Simulation summary

With HSE06, we obtain for Nb3Ru4Al (space group R-3m, No. 166) (remark: doubtful: the average over energy may be far from the value at the Fermi level itself, and can even change the other way) a density of states within about 0.2 eV of the Fermi level of 0.527 states/eV per atom.
Calculations on BaBiO3 (space group P-1) with PBEsol yield a density of states within about 0.2 eV of the Fermi level of 0.058 states/eV per atom.
Calculations on CaHF (space group P4/nmm, No. 129) with PBEsol yield a median energy of the optical transitions of 8.466 eV and an energy relative to the F-43m order of -6.204 meV/atom.
With HSE06, we obtain for UMn4Al8 (space group I4/mmm, No. 139) a computed band gap of 0.00 eV.
With HISS, we obtain for TaCo4Al5 (space group P4/mmm, No. 123) (-0.5% biaxial strain in the (001) plane) a density of states within about 0.2 eV of the Fermi level of 0.223 states/eV per atom.
With r²SCAN, we obtain for W2CoPtNi2 (space group P4mm, No. 99) (remark: doubtful) an orbital moment of the most magnetic element of 0.098 μB.
Calculations on CaVIrGe2 (space group I-4m2) with BLYP yield a density of states within about 0.2 eV of the Fermi level of 0.750 states/eV per atom, a spin polarisation near the Fermi level of 55.07 % and a largest spin moment on one atom of 0.849 μB.
With optB88-vdW, we obtain for La3Te4 (space group I-43d, No. 220) (+2% uniaxial strain along [110], other dimensions held) (remark: doubtful: the result may owe much to the strain of another method's geometry) a density of states within about 0.4 eV of the Fermi level of 0.941 states/eV per atom.
Calculations on Ca2PbO3 (space group P-3m1, No. 164) with r²SCAN (remark: doubtful) yield an electron effective mass of 1.02 electron masses.
Calculations on Nb2WMo (space group Fm-3m) with PBEsol yield a lattice constant a of 6.399 Å, a density of 11.80 g/cm³ and a mean distance to the nearest neighbour of 2.771 Å.
With PBEsol, we obtain for SrNiRuGe2 (space group I-4m2, No. 119) (-1.6% biaxial strain in the (100) plane) a volume of 17.7 Å³ per atom.
With r²SCAN, we obtain for ordered W0.75Mo0.25O3 (space group I4mm, No. 107) (+2.4% uniaxial strain along [100]) a median energy of the optical transitions of 4.535 eV, an energy relative to the unstrained cell of 11.71 meV/atom and a uniaxial stress, positive in tension of 11.26 GPa.